Computed values

With LDA (SIESTA, on a learned potential's structure, single-ζ), we obtain for a Σ27(115) grain boundary in Ir with S in hole 1 and H in hole 3 an area-specific resistance of 0.6603 fΩ m². With r2SCAN meta-GGA, we obtain for As for Ge in plane 2 (site 3, with 1 Ge and 3 Si as neighbours) at a contact of amorphous Ti0.50(Si,Ge)0.50 on Si0.5Ge0.5, sample 11 a ΔV on dopant incorporation of 0.414 Å^3, a residual energy after dopant removal of 0.00077 eV and an absolute residual volume change after dopant removal of 0.052 Å^3. With PET-MAD (a learned potential), we obtain for a (10-12) grain boundary in Ru with S for its tight atom, in a 2-fold cell a segregation energy per defect of -0.67 eV, a grain-boundary energy γGB of 0.426 J/m2 and an excess volume of 0.378 angstrom. Calculations on the Σ9(114) W GB interstitially co-doped with Si (position 1) and C (position 3) with PET-MAD (a learned potential) yield a segregation energy per defect of -1.75 eV, a grain-boundary energy γGB of -0.233 J/m2 and an excess volume of 0.874 angstrom. Calculations on O2 on a monolayer of Pd on Ru(0001), bare with HSE06 (VASP) yield an O2 dissociation barrier of 1.2 eV, a dissociative adsorption energy of O2 of -0.651 eV and a Φ before O2 adsorption of 4.86 eV. With PET-MAD (a learned potential), we obtain for oxygen on a monolayer of Be on Ir(111) an O adsorption energy at 1/4 ML coverage of -6.35 eV, an oxygen adsorption energy for the coverage step from 1/4 to 1/2 ML of -6.00 eV, a differential adsorption energy of oxygen on going from 1/2 to 1 monolayer of -6.11 eV and a ν⊥(O) at 1/4 ML of 501 cm^-1. Calculations on the antimony jump along the Si²⁺–O–Si⁴⁺ bridge at a rough interface between Si(001) and SiO2 (across 26, Si–O–Si angle of 159°) with PET-MAD (a learned potential) yield a formation energy with the atom's chemical potential taken in crystalline Si of 3.09 eV and a diffusion barrier of 0.877 eV. Calculations on the Ga-on-Si defect in atomic layer 3 (site 2, next to 4 Si atoms) of the Si/amorphous Ti0.50Si0.50 junction, sample 22 with r²SCAN (VASP, relaxed, force limit: 0.01) yield a ΔE_seg (bulk reference) of -0.412 eV, a change in electron Schottky barrier height of 0.583 eV and a ΔV on dopant incorporation of 1.46 Å^3. With ωB97M-V (PySCF), we obtain for the insertion of GeH2 into the H3C–SiH3 bond an energy of the insertion transition state relative to the free reactants of 82.19 kJ/mol, an overall reaction energy of -132.99 kJ/mol and a S–T gap of the attacking species of 116.28 kJ/mol. Calculations on a Σ7(123) grain boundary in Mo (structure 2) with C at interstitial site 1 with r2SCAN meta-GGA yield a segregation energy per defect of -2.08 eV, a grain-boundary energy γGB of 1.53 J/m2, an excess volume of 0.397 angstrom and an area-specific resistance of 0.935 fΩ m². Calculations on chemisorbed oxygen on Pd(111) with +4% lattice strain with PET-MAD (a learned potential) yield an O adsorption energy at 1/4 ML coverage of -2.43 eV, an oxygen adsorption energy for the coverage step from 1/4 to 1/2 ML of -1.88 eV, a differential adsorption energy of oxygen on going from 1/2 to 1 monolayer of -0.644 eV and a ν⊥(O) at 1/4 ML of 412 cm^-1. With PET-MAD (a learned potential), we obtain for Li migration along O-Si⁴⁺-N (N substituting for O) in a-SiO2 (model E, site 20, Si-O-Si angles 120° and 127°) a reaction energy of the hop of -0.596 eV and a diffusion barrier of 0.164 eV. Calculations on substitutional B on Si site 2 (3 Ge and 1 Si neighbors) in layer 4 of the a-Ti0.33(Si,Ge)0.67/Si0.5Ge0.5 interface (sample 4) with r2SCAN meta-GGA yield a ΔV on dopant incorporation of -10.1 Å^3, a residual energy after dopant removal of 0.00097 eV and an absolute residual volume change after dopant removal of 0.28 Å^3. Calculations on the B jump between two O neighbors of Si⁴⁺ at a thick, +4.0%-strained (001) Si/SiO2 interface (structure F, around site 3, Si-O-Si = 122° and 130°) with HSE06 hybrid DFT (remark: the structure didn't stay intact) yield a formation energy with the atom's chemical potential taken in crystalline Si of 2.00 eV and a reaction energy of the hop of -0.623 eV. Calculations on O adsorbed on monolayer Pb on Ag(111) with PET-MAD (a learned potential) yield an O adsorption energy at 1/4 ML coverage of -5.13 eV, an oxygen adsorption energy for the coverage step from 1/4 to 1/2 ML of -1.81 eV, a differential adsorption energy of oxygen on going from 1/2 to 1 monolayer of 0.796 eV and a ν⊥(O) at 1/4 ML of 279 cm^-1. With PET-MAD (a learned potential), we obtain for Ge hopping along Si¹⁺-Si¹⁺-O at a Si(110)/SiO2 interface, model D (entry 20: Si-Si 2.33 Å, Si-O-Si 130°) at -5.0% strain a formation energy with the atom's chemical potential taken in crystalline Si of 4.02 eV and a diffusion barrier of 0.301 eV.